Computed values

## the reaction Ta((CH3)3CN)(NH3)* → Ta((CH3)3CNH)(NH2)* on N-terminated ε-TaN(10-11)
rev-vdW-DF2 results
remark: a much lower path may exist
N–H distance in the transition state, breaking bond: 1.26 Å
N–H distance in the transition state, forming bond: 1.48 Å
imaginary frequency of the transition state (magnitude, rigid slab): 1173 1/cm
net adsorbate charge at the transition state from Bader analysis: 0.70 e
ZPE correction to the forward barrier: -0.08 eV